Computed values

TM run on Y3Sc2InN6 [C2/m], (100) surface, 10.0 Å film finished: calculated E_gap = 0.8 eV
r²SCAN+SOC run on Ga2Al2NP3 (010) [Cm], d_slab = 3.7 Å finished: calculated E_gap = 2.8 eV